Simulation summary

Ca$_{5}$Ga$_{19}$Si in #79 by r2SCAN meta-GGA → net spin moment 0.0 Bohr magnetons per atom
Ba$_{2}$NbSi$_{2}$ in #72 by r2SCAN+rVV10 → net spin moment 0.0 Bohr magnetons per atom
Sc$_{2}$Os in #62, (001) slab by r2SCAN meta-GGA → E$_{surf}$ 1.4 J/m2
V$_{6}$O$_{11}$F in #38 by r2SCAN meta-GGA → shear modulus of elasticity 106 GPa, E-modulus 272 GPa
Al$_{16}$P$_{8}$I$_{13}$Br$_{11}$ in #1 by HSE06 hybrid DFT → theoretical minimum vertical gap between the valence and conduction bands 3.05 eV
ScAlSeS$_{2}$ in #36 by HSE06 hybrid DFT → E$_{f}$ -1.6 eV atom⁻¹
YGe2 in Cmcm by r2SCAN meta-GGA → crystallographic density D$_{x}$ 6.03 g/cm³, E$_{hull}$ (compound itself excluded from the hull) 33 meV per atom, cohesive energy E$_{c}$ 4.61 eV atom⁻¹, DOS at E$_{F}$ 0.43 per eV per atom
Ta$_{3}$Zn in #223 by r2SCAN meta-GGA → E$_{f}$ 0.1 eV atom⁻¹
GeSiO4 in P21 by r2SCAN meta-GGA → crystallographic density D$_{x}$ 3.15 g/cm³, E$_{hull}$ (compound itself excluded from the hull) 45 meV per atom, cohesive energy E$_{c}$ 5.69 eV atom⁻¹
scandium sesquisulfide (Sc$_{2}$S$_{3}$) in #12 by HSE06 hybrid DFT → theoretical minimum vertical gap between the valence and conduction bands 2.34 eV [observed: Sc2S3 (Fddd): band gap = 2.78 eV]
Sr$_{3}$Sb$_{2}$O in #189 by HSE06 with spin-orbit coupling → decrease in the HSE06 bandgap on including SOC 0.20 eV
Na$_{2}$Ba$_{4}$C$_{12}$H$_{7}$ in #164 by r2SCAN meta-GGA → E$_{f}$ -0.3 eV atom⁻¹
Lu$_{3}$C in #164 by DFT-LDA → net spin moment 0.0 Bohr magnetons per atom
cubic double perovskite Ba$_{2}$ZnUO$_{6}$ by HSE06 hybrid DFT → average volume per atom 15 Å^3/atom
Ag$_{2}$Cu$_{2}$TeO$_{6}$ in #12 by r2SCAN meta-GGA → average volume per atom 14 Å^3/atom
CuAu-I GaAlAs$_{2}$ by DD-r2SCANH with spin-orbit coupling → E$_{g}$^dir − E$_{g}$ (DD-r2SCANH) 0.09 eV
Mg$_{2}$PdO$_{4}$ in #8 by r2SCAN meta-GGA → average volume per atom 11 Å^3/atom
YInTe$_{2}$ in #166 by r2SCAN+rVV10 → theoretical band gap 0.0 eV
HoErOs2B4 in P21/m by r2SCAN+rVV10 → compression modulus 228 GPa
Cs$_{4}$ZnSe$_{3}$ in #2, (11$\bar{1}$) slab by r2SCAN+rVV10 (remark: perhaps lowered by a distortion) → E$_{surf}$ 0.2 J/m2
praseodymium monoxide (PrO) in #225, (100) slab by r2SCAN meta-GGA → ΔE$_{ads}$ of undissociated NH$_{3}$ at the r²SCAN level -0.77 eV
Ca$_{2}$TeSe in #227, V$_{\mathrm{Se}}^{0}$, Se-rich conditions by r2SCAN+rVV10 → defect formation enthalpy ΔH$_{f}$ 5.2 eV
MgZnO$_{2}$ in #65, He$_{\mathrm{i}}$ by SCAN (remark: in a cell of 16 atoms) → E$_{bind}$ (single He interstitial) -0.89 eV, ΔV on adding one He atom 2.5 Å3
TiV$_{2}$N$_{3}$ in #12 by r2SCAN meta-GGA → theoretical band gap 0.0 eV